Compound & Space group & System & Method & Formation energy [eV] \\
\hline
rhombohedral Bi$_3$InTe$_6$ & R3m, no. 160 & neutral Te vacancy, μ_Te at the Te-rich limit & r2SCAN+rVV10 & 1.43 \\
rhombohedral Sc$_3$InO$_6$ & R3, no. 146 & neutral O vacancy, μ_O at the O-rich limit & r2SCAN & 5.08 \\
L21 InAu$_{2}$Ce & - & neutral indium monovacancy, In-rich conditions & r2SCAN & 1.78 \\
Ti4AlN2 & Cmcm & neutral N vacancy, N-rich & r2SCAN & 4.31 \\
monoclinic LiTiSi$_2$O$_6$ & C2/c, no. 15 & neutral O vacancy, μ_O at the O-rich limit & r2SCAN & 5.72 \\
cubic Fe$_{11}$Si$_5$ & Pm$\bar{3}$m, no. 221 & neutral Fe vacancy, μ_Fe at the Fe-rich limit & r2SCAN & 0.38 \\
tetragonal MgGa$_2$GeN$_4$ & I$\bar{4}$2m, no. 121 & neutral Ga vacancy, μ_Ga at the Ga-rich limit & r2SCAN & 7.42 \\
tetragonal Na$_4$SnSe$_4$ & P$\bar{4}$2$_1$c, no. 114 & neutral Se vacancy, μ_Se at the Se-rich limit & r2SCAN & 1.92 \\